{"compound": "In4AlP2Sb3", "space_group": "No. 5", "method": "r2SCAN meta-GGA", "mean atomic volume [Å³/atom]": 29.7}